Computed values

DFT-PBEsol gives Hf$_2$Bi in P6$_3$/mmc, hexagonal a bulk modulus of 106 GPa. r2SCAN+rVV10 predicts that CsTh$_3$N$_4$ in R$\bar{3}$m, rhombohedral has a modulus of rigidity of 45 GPa and an E of 118 GPa. DFT (r2SCAN) gives BaCu$_3$Al$_2$ in Cmmm, orthorhombic a magnetization M of 0.00 Bohr magnetons per atom. DFT (r2SCAN) predicts that Ti$_3$Mo$_2$Tc$_2$(061) surface in Cmcm, orthorhombic has a workfunction of 3.59 eV.